First-principles data

| formula | symmetry | system | theory | remark | substitution energy [eV] |
|---|---|---|---|---|---|
| In$_{4}$Sn$_{5}$ | No. 139 | Ga$_\text{Sn}$ (next to 8 In and 4 Sn), 1 in 15 | HSE06 | doubtful: it includes the strain energy of another functional's geometry | 0.07 |